At the r2SCAN+U level, CoGaAlO₄ (space group P4₁22, #91) shows an effective hole mass parallel to the ab plane of 2.8 m₀ and a m*h,∥c of 3.0 m₀.